Calculated properties

Within PET-OMat-S (machine-learned potential), MgCdPbHgSe4 (I-4) (remark: doubtful: the cell and its end members may not have kept one structure) is found to have an alloy formation enthalpy from the I-42m parent compounds MgCd2HgSe4 and MgPb2HgSe4 of 4.737 meV per atom.